DFT results

- Li3Au3H4F2 (space group Cm): DFT-r2SCAN calculated band-gap energy 1.61 eV
- Ba3Y (space group P-6m2): DFT-r2SCAN electronic DOS in a window of about ±0.2 eV centered on the Fermi energy 1.730 states/eV per atom, direction-averaged ωp 1.853 eV, Drude ħω_p (ab-plane component) 2.128 eV, ωp ∥ c 1.114 eV, direction-averaged ρλ 33.99 10⁻¹⁶ Ω m², ab-plane ρ × λ 25.87 10⁻¹⁶ Ω m²
- KAlS2 (space group R-3m): DFT-HSE06 calculated smallest direct gap 4.149 eV, harmonic average of the effective mass of holes over crystal directions 0.699 m_e, shear modulus (VRH average) 35.83 GPa, E_VRH 89.82 GPa, elastic tensor component C11 115.0 GPa, elastic tensor component C12 44.37 GPa
- Li3YSc2S3Te3 (space group P31m): DFT-r2SCAN (remark: without LO-TO splitting) maximum zone-center phonon frequency (no LO-TO splitting) 387 1/cm
- CuNO3 (space group R-3c): DFT-HSE06 (remark: without LO-TO splitting) maximum zone-center phonon frequency (no LO-TO splitting) 1387 1/cm
- Bi2VSbO8 (space group I-4), at 5 GPa: DFT-PBEsol (remark: without LO-TO splitting) maximum zone-center phonon frequency (no LO-TO splitting) 783 1/cm
- AlLaPt (space group P4/nmm): rVV10 volume 22.9 Å^3/atom
- Pb3Sn2SeTe4 (space group R-3m), +1.6% biaxial strain in the (11-20) plane: DFT-HSE06 c-axis lattice parameter 56.20 Å, D_calc 7.240 g/cm³, mean nearest-neighbor separation 3.170 Å, shortest center-to-vertex distance in the Se coordination polyhedron 3.111 Å, longest Se bond length in the first coordination shell 3.182 Å, out-of-plane strain ε⊥ for the (11-20) orientation -1.019 %
- rhombohedral InSe, +4.5% shear strain between [1-100] and [0001]: rVV10 strain energy 2.151 meV atom⁻¹, τ 0.522 GPa
- AgCuZnGeS4 (space group I-4): PET-MAD-S 1.6 (machine-learned potential) volume 20.0 Å^3/atom
- Ti6InSn (space group P-6m2): DFT (LDA) electronic DOS in a window of about ±0.2 eV centered on the Fermi energy 0.888 states/eV per atom
- Na2MgZnB2N4 (space group C222): DFT-r2SCAN me* 0.44 m_e